Computed values

Within HSE06 on r²SCAN geometries, a Ga atom (bonded to 4 O at 1.83 to 1.85 Å) in reduced-density amorphous InGaZnO₄ (ρ = 5.53 g cm⁻³) (defect-free quenched configuration #3) (remark: such values missed their lab check; a learned potential made the glass) is found to have a nuclear quadrupole coupling constant C_Q of ⁷¹Ga of -7.6 MHz.